Simulation summary

compound	system	functional	remark	O 1s BE shift (initial state only) vs. mean O BE of the defect-free film [eV]	initial-state O 1s core-level binding energy shift relative to the same atom in the defect-free structure [eV]
amorphous InGaZnO4	O atom (bonded to 2 Ga and 1 Zn; 3.32 Å from the defect) at an O vacancy holding one H (charge -1; as H on metal; the missing O was bonded to 1 In and 2 Zn; nearest metals Zn at 1.9 Å, In at 2.2 Å, Zn at 2.4 Å, Ga at 3.0 Å and Zn at 3.5 Å)	r2SCAN	not checked against measurements; a learned potential made the glass; metals trap two of the electrons, and in HSE06 such forms are almost never as stable as charge +1; without the cell's charged background, about 0.2 eV higher per unit of positive charge; with the core hole its sign may differ	0.03	0.08